{"compound": "C segregated to the coincidence interface between Rh(111) and TiN(001)", "system": "area per solute 1.00 nm², supercell with 16:11 surface cells, rotation angle 4.3°, in-plane strains in TiN of 2.4% and -0.8%", "method": "PBEsol", "remark": "not checked against measurements; an idealized interface, with no sites tried inside the TiN", "segregation energy from interstitial solution in bulk rhodium to the energetically most favourable site (negative if bound) [eV]": -0.83}